DFT results

Task: estimate the r²SCAN result for a normal Si-Si bond close to the Si(110)/SiO2 interface in model 2 (1.8 Å from interface 2 into the Si, bonds to 1 O and 3 Si) (remark: one site in one model; shallow levels aren't counted).
Answer: thermodynamically stable charge state across the entire band gap of Si 0.00 e